Calculated properties

When the (100) face of Hg2CdSe2S (Cmc21, No. 36) is calculated with r2SCAN, the ionization potential (IP) is 5.88 eV.
When Ba3Ca4Au4 (Immm, No. 71) is calculated with r2SCAN+rVV10, the bulk elastic modulus is 33 GPa.
We ran r2SCAN on Ag2ZnIn2S5 (Cm, No. 8) and found that its E_form is -0.64 eV atom⁻¹.
We ran r2SCAN+rVV10 on Ba2OTe (P4/nmm, No. 129) and found that its bulk elastic modulus is 41 GPa.
When rock-salt NbC (Fm-3m) is calculated with r2SCAN, Reuss's bound at 300 K, the bulk modulus (Reuss bound) at 300 K calculated with r²SCAN is 300.8 GPa. In experiments on NbC (Fm-3m), the bulk modulus is 296 GPa.
We ran r2SCAN on Co2HfGa (Fm-3m) and found that its formation energy of the most stable exchange antisite pair is 2.22 eV.
We ran r2SCAN+U on Sr11LaFe6Mo6O36 (P1) and found that its ρ_calc is 5.78 g/cm³ and its signed distance to the hull of all other phases (positive above) is 5 meV atom⁻¹.
When Mg2HfIn3 (P4/mmm, No. 123) is calculated with r2SCAN, the E_form is -0.14 eV atom⁻¹.